clean InAs(111)B-2×2, reaction PH2C(CH3)3(g) → PHC(CH3)3* + H* (dissociative adsorption) at two atoms of one trimer (bare As and bare As), 1.92 nm² cell; transition-state theory on HSE06-D3(BJ)//r²SCAN+rVV10 (remark: r2SCAN+rVV10 missed its lab check on barriers; a lower path may exist); log10 of the surface reaction rate constant in s⁻¹, starting from the adsorbed state, at 400 °C 2.5; log10 of the surface reaction rate constant in s⁻¹, starting from the adsorbed state, at 550 °C 4.5; log10 of the surface reaction rate constant in s⁻¹, starting from the adsorbed state, at 700 °C 5.8